r²SCAN ΔSCF on r²SCAN+rVV10 geometries predicts that a surface Hf atom (bonded to 6 O, and to Cl of the adsorbate; 1.3 Å below the adsorbate-free surface's top heavy atom) beside reacted SiMe2Cl2 (split into C2H6ClSi (on O) and Cl (on Hf)) on amorphous HfO2 with 6.7 OH groups/nm² (adsorbed at a surface density of 0.84 × 10¹⁴ per cm²) (remark: its lab check passed, but had no case like this; one small patch, and a learned potential made the glass; its calibration, in a metal, may not carry over; other products may be lower; less sure for a transition metal in a compound) has a binding energy E_b of the hafnium 4f7/2 level with respect to the vacuum level of the surface without adsorbates (calibrated to one measured line) of 21.42 eV.